crystal & space group & case & functional & V/N [Å³ per atom] \\
\hline
PbSiC2 & P3m1 & - & DFT (LDA) & 13.3 \\
Fe3NiB4 & Pm & biaxial ε∥ = +2.4%, (010) plane & DFT-PBE & 8.2 \\
Ca2OsH6 & Fm-3m & - & DFT (r2SCAN) & 10.5 \\
ZrGeSi & C2/c & -1.2% uniaxial deformation along [001] & DFT-PBEsol & 16.8 \\